FeCo₃PtNi₃ [P4mm, no. 99]; DFT-PBE; unit-cell parameter a: 3.609 Å; unit-cell edge length c: 7.167 Å; density: 10.74 g cm⁻³; mean nearest-neighbour distance: 2.513 Å; minimum first-shell coordination distance d_min of Ni: 2.497 Å; longest Ni–neighbour distance in the first coordination sphere: 2.610 Å